Computed values

Task: estimate the ωB97X-D3(BJ) result for gas-phase silyl group transfer between Ti(CH3)Cl3 and SiH2Cl2 producing Ti(SiHCl2)Cl3 and CH4.
Answer: Ti-Si distance (new bond, first product) 2.50 Å, first-product Mayer bond order for the newly created Ti–Si bond 0.93, partial atomic charge (Hirshfeld) on Ti in product 1 0.35 e, r(H–C) for the bond formed in the second product 1.10 Å and H–C Mayer bond order in the second product (new bond) 1.00